First-principles data

Task: estimate the r2SCAN ΔSCF on r2SCAN+rVV10 geometries result for a Sn atom (in C4H12N2Sn; bonded to 2 N, and to 2 Cl of the surface) of reacted Sn(NMe2)4 (split into C4H12Cl2N2Sn (with Cl2 from the slab, with no bond to the surface) and 2 × C2H6N (on Si)) on Si(100)-(2×1):Cl with Cl–Si–Si–Cl dimers (coverage 0.85 per nm²) (remark: its lab check passed, but had no case like this; its calibration, in a metal, may not carry over; other products may be lower; less sure, as electrons probably drifted into a level that the hole pulls down).
Answer: Sn 3d5/2 BE (vs. E_vac of the adsorbate-free surface, one-point calibration to experiment) 492.19 eV

Q: What does PBEsol ΔSCF on r2SCAN+rVV10 geometries give for a Sn atom (in C6H18N3Sn; bonded to 3 N, and to O of the surface) of the adsorbed product of the step O-H* + Sn(NMe2)4 → O-Sn(NMe2)3* + HNMe2 on low-cristobalite SiO2 (101) facet terminated by single silanols at 4.9/nm² (coverage 0.61 per nm²) (remark: its lab check passed, but had no case like this; its calibration, in a metal, may not carry over; the product may have lower forms)?
A: The Sn 3d5/2 BE (vs. E_vac of the adsorbate-free surface, one-point calibration to experiment) is 492.62 eV.

Task: estimate the RPBE ΔSCF on r2SCAN+rVV10 geometries result for a Sn atom (in ClSn; bonded to Cl, and to Ni of the surface) of reacted SnCl4 (split into Cl3Sn (on Al and Ni) and Cl (on Al and Ni)) on bare NiAl(110) (coverage 1.08 per nm²) (remark: its lab check passed, but had no case like this; its calibration, in a metal, may not carry over; other products may be lower).
Answer: binding energy Eb of the tin 3d5/2 level with respect to the Fermi energy after calibration to one experimental line 485.60 eV

Q: What does r2SCAN ΔSCF on r2SCAN+rVV10 geometries give for a Sn atom (bonded to 3 N and C) of gaseous tris(dimethylamido)(methyl)tin (SnMe(NMe2)3) (isolated molecule) (remark: its calibration, in a metal, may not carry over)?
A: The Sn 3d5/2 core ionization energy (vacuum-level reference, calibrated using one measured peak) is 491.47 eV.

Q: What does HSE06 ΔSCF on r2SCAN+rVV10 geometries give for a Sn atom (in C6H18N3Sn; bonded to 3 N, and to N of the surface) of the adsorbed product of the step N-H* + Sn(NMe2)4 → N-Sn(NMe2)3* + HNMe2 on β-Si3N4 (0001) facet functionalized with NH2 at 6.0/nm² and NH at 6.0/nm² (coverage 0.67 per nm²) (remark: its lab check passed, but had no case like this; its calibration, in a metal, may not carry over; the product may have lower forms)?
A: The Sn 3d5/2 BE (vs. E_vac of the adsorbate-free surface, one-point calibration to experiment) is 490.72 eV.

Task: estimate the r2SCAN ΔSCF on r2SCAN+rVV10 geometries result for a Sn atom (bonded to 4 O) of gaseous tetrakis(tert-butoxo)tin (Sn(OtBu)4) (isolated molecule) (remark: its calibration, in a metal, may not carry over).
Answer: Sn 3d5/2 core ionization energy (vacuum-level reference, calibrated using one measured peak) 492.20 eV

Task: estimate the HSE06 ΔSCF on r2SCAN+rVV10 geometries result for a Sn atom (bonded to 4 N, and to 2 O of the surface) of intact adsorbed Sn(NMe2)4 on bare amorphous InGaZnO4 (coverage 0.86 per nm²) (remark: its lab check passed, but had no case like this; one small patch, and a learned potential made the glass; its calibration, in a metal, may not carry over).
Answer: Sn 3d5/2 BE (vs. E_vac of the adsorbate-free surface, one-point calibration to experiment) 492.68 eV

Task: estimate the r2SCAN ΔSCF on r2SCAN+rVV10 geometries result for a Sn atom (bonded to 4 O, and to O of the surface) of intact adsorbed Sn(OMe)4 on hydroxyl-terminated α-Al2O3(0001) at a bridging OH coverage of 15.3 nm⁻² (coverage 0.73 per nm²) (remark: its lab check passed, but had no case like this; its calibration, in a metal, may not carry over).
Answer: Sn 3d5/2 BE (vs. E_vac of the adsorbate-free surface, one-point calibration to experiment) 491.42 eV

Task: estimate the HSE06 ΔSCF on r2SCAN+rVV10 geometries result for a Sn atom (bonded to 2 N) of gaseous bis(bis(trimethylsilyl)amido)tin (Sn(hmds)2) (isolated molecule) (remark: its calibration, in a metal, may not carry over).
Answer: Sn 3d5/2 core ionization energy (vacuum-level reference, calibrated using one measured peak) 491.94 eV

Q: What does RPBE ΔSCF on r2SCAN+rVV10 geometries give for a Sn atom (in Br2Sn; bonded to 2 Br, and to 3 Cu of the surface) of reacted SnBr4 (split into Br2Sn (on Cu) and 2 × Br (on Cu)) on bare Cu(111) (coverage 1.14 per nm²) (remark: its lab check passed, but had no case like this; its calibration, in a metal, may not carry over; other products may be lower)?
A: The binding energy Eb of the tin 3d5/2 level with respect to the Fermi energy after calibration to one experimental line is 485.69 eV.

Q: What does PBEsol ΔSCF on r2SCAN+rVV10 geometries give for a Sn atom (bonded to 2 Cl) of gaseous tin dichloride (SnCl2) (isolated molecule) (remark: its calibration, in a metal, may not carry over)?
A: The Sn 3d5/2 core ionization energy (vacuum-level reference, calibrated using one measured peak) is 494.05 eV.

Q: What does PBEsol ΔSCF on HSE06 geometries give for an added Sn atom (bonded to 6 O at 1.99 to 2.13 Å; 3.1 Å into the amorphous In3GaZn2O8 from the interface) at Sn on In's site with added H (charge +2; 4.4 Å into the amorphous In3GaZn2O8 from the interface) in a stack of all-amorphous HfO2-on-In3GaZn2O8 stack (remark: atoms' shifts narrowly missed their lab check; one small model of the interface)?
A: The EB(Sn 3d5/2) with respect to the VBM of a-In3GaZn2O8, calibrated with a single experimental peak is 485.75 eV.

Task: estimate the r2SCAN ΔSCF on HSE06 geometries result for the mean line of the regular Sn atoms inside the rutile SnO2 in a stack of amorphous SiO2 on rutile SnO2(101) (remark: one small model of the interface).
Answer: core-level Sn 3d5/2 binding energy (from the valence band maximum of rutile SnO2, calibrated to one measured line) 484.61 eV

Q: What does r2SCAN ΔSCF on r2SCAN+rVV10 geometries give for a Sn atom (in C6H18N3Sn; bonded to 3 N, and to 2 Ru of the surface) of reacted Sn(NMe2)4 (split into C6H18N3Sn (on Ru) and C2H6N (on Ru)) on Ru(0001) with one hcp-bound O atom per four top-layer Ru atoms (2×2 periodicity) (coverage 0.99 per nm²) (remark: its lab check passed, but had no case like this; its calibration, in a metal, may not carry over; other products may be lower)?
A: The binding energy Eb of the tin 3d5/2 level with respect to the Fermi energy after calibration to one experimental line is 485.55 eV.

Task: estimate the PBEsol ΔSCF on r2SCAN+rVV10 geometries result for a Sn atom (bonded to 4 Cl) of gaseous tin tetrachloride (SnCl4) (isolated molecule) (remark: its calibration, in a metal, may not carry over).
Answer: Sn 3d5/2 core ionization energy (vacuum-level reference, calibrated using one measured peak) 494.72 eV

Q: What does HSE06 ΔSCF on r2SCAN+rVV10 geometries give for a Sn atom (bonded to 4 N) of gaseous tetrakis(dimethylamido)tin (Sn(NMe2)4) (isolated molecule) (remark: its calibration, in a metal, may not carry over)?
A: The Sn 3d5/2 core ionization energy (vacuum-level reference, calibrated using one measured peak) is 491.58 eV.

Q: What does r2SCAN ΔSCF on r2SCAN+rVV10 geometries give for SnO2(110) (rutile, clean surface) (remark: its lab check passed, but had no case like this; its calibration, in a metal, may not carry over)?
A: The Sn 3d5/2 core-electron binding energy (CEBE) in the slab interior at ~6 Å depth, referred to vacuum and anchored to one measured line is 492.99 eV.

Task: estimate the PBEsol ΔSCF on r2SCAN+rVV10 geometries result for a Sn atom (in C6H18N3Sn; bonded to 3 N, and to 3 O of the surface) of the adsorbed product of the step O-H* + Sn(NMe2)4 → O-Sn(NMe2)3* + HNMe2 on surface-hydroxylated m-HfO2(001) (7.6 OH_br/nm²) (coverage 0.95 per nm²) (remark: its lab check passed, but had no case like this; its calibration, in a metal, may not carry over; the product may have lower forms).
Answer: Sn 3d5/2 BE (vs. E_vac of the adsorbate-free surface, one-point calibration to experiment) 490.86 eV

Q: What does RPBE ΔSCF on r2SCAN+rVV10 geometries give for a Sn atom (bonded to 3 N and C) of gaseous (tert-butyl)tris(dimethylamido)tin (Sn(tBu)(NMe2)3) (isolated molecule) (remark: its calibration, in a metal, may not carry over)?
A: The Sn 3d5/2 core ionization energy (vacuum-level reference, calibrated using one measured peak) is 491.09 eV.

Q: What does HSE06 ΔSCF on r2SCAN+rVV10 geometries give for a Sn atom (bonded to 4 F) of gaseous tin tetrafluoride (SnF4) (isolated molecule) (remark: its calibration, in a metal, may not carry over)?
A: The Sn 3d5/2 core ionization energy (vacuum-level reference, calibrated using one measured peak) is 496.31 eV.

Q: What does HSE06 ΔSCF on r2SCAN+rVV10 geometries give for a Sn atom (bonded to 2 O and 2 N) of gaseous bis(1-dimethylamino-2-methyl-2-propoxo)tin (Sn(dmamp)2) (isolated molecule) (remark: its calibration, in a metal, may not carry over)?
A: The Sn 3d5/2 core ionization energy (vacuum-level reference, calibrated using one measured peak) is 490.80 eV.

Q: What does PBEsol ΔSCF on r2SCAN+rVV10 geometries give for a Sn atom (bonded to 4 Cl, and to Si of the surface) of intact adsorbed SnCl4 on clean (010)-oriented NiSi surface (Pnma convention, b shorter than a and c) (coverage 0.89 per nm²) (remark: its lab check passed, but had no case like this; the thin slab distorts; the surface is metastable, as it has a lower form; partly dissociated, with a bond stretched by over 18%; its calibration, in a metal, may not carry over; at best metastable, as a reacted form is lower)?
A: The binding energy Eb of the tin 3d5/2 level with respect to the Fermi energy after calibration to one experimental line is 486.27 eV.

Task: estimate the PBEsol ΔSCF on r2SCAN+rVV10 geometries result for a Sn atom (bonded to 3 Cl, and to Ru of the surface) of intact adsorbed SnCl4 on clean (110) surface of RuAl (coverage 1.00 per nm²) (remark: its lab check passed, but had no case like this; partly dissociated, with a bond stretched by over 18%; its calibration, in a metal, may not carry over; at best metastable, as a reacted form is lower).
Answer: binding energy Eb of the tin 3d5/2 level with respect to the Fermi energy after calibration to one experimental line 485.71 eV

Task: estimate the r2SCAN ΔSCF on r2SCAN+rVV10 geometries result for a Sn atom (bonded to 4 Br) of gaseous tin tetrabromide (SnBr4) (isolated molecule) (remark: its calibration, in a metal, may not carry over).
Answer: Sn 3d5/2 core ionization energy (vacuum-level reference, calibrated using one measured peak) 494.53 eV